{"compound": "NaPb2LaSe4", "space_group": "P2/m, monoclinic", "method": "r2SCAN+rVV10", "mean atomic volume [Å3/atom]": 28.4}
{"compound": "Tl2SmDyS4", "space_group": "P2/m, monoclinic", "method": "r2SCAN+rVV10", "mean atomic volume [Å3/atom]": 26.2}
{"compound": "Ag2FeF6", "space_group": "P42/mnm, tetragonal", "method": "r2SCAN+U", "mean atomic volume [Å3/atom]": 14.1}
{"compound": "La3AgIn2", "space_group": "P4/mmm, tetragonal", "method": "r²SCAN", "mean atomic volume [Å3/atom]": 29.8}
{"compound": "Ba4AcIr3O12", "space_group": "C2/m, monoclinic", "method": "r²SCAN", "mean atomic volume [Å3/atom]": 15.7}
{"compound": "Y4Cu3Ga", "space_group": "Pmm2", "method": "r²SCAN", "mean atomic volume [Å3/atom]": 22.2}
{"compound": "Sc4FeGa3", "space_group": "P4/mmm", "method": "r²SCAN", "mean atomic volume [Å3/atom]": 18.1}
{"compound": "Rb2LiAlCl6", "space_group": "Fm-3m, cubic", "method": "r2SCAN+rVV10", "mean atomic volume [Å3/atom]": 23.4}
{"compound": "K3MoO(SH)S3", "space_group": "Pmn21", "method": "r2SCAN+rVV10", "mean atomic volume [Å3/atom]": 24.1}
{"compound": "Ta3Mo", "space_group": "Pmma", "method": "r²SCAN", "mean atomic volume [Å3/atom]": 17.4}
{"compound": "Hf3TiN", "space_group": "Pm-3m, cubic", "method": "r²SCAN", "mean atomic volume [Å3/atom]": 17.5}
{"compound": "AgPtGaO4", "space_group": "Imma, orthorhombic", "method": "r²SCAN", "mean atomic volume [Å3/atom]": 12.1}